At the HSE06 hybrid DFT level, a dangling bond of N3≡Ga• type near the SiO2 interface with both polar faces of Al0.25Ga0.75N (0.6 Å into the Al0.25Ga0.75N from interface 1, the metal face, (0001), of Al0.25Ga0.75N against SiO2, total charge 0, reaction: Ga• + H2O → Ga-OH + H) (remark: one path at one site in one model; the released atom ends up bonded, not free; the end is hardly a minimum; the products have a lower arrangement; not checked against measurements) shows a FS energy referenced to the separated reactants, neutral dangling bond and gas-phase H2O of -0.24 eV.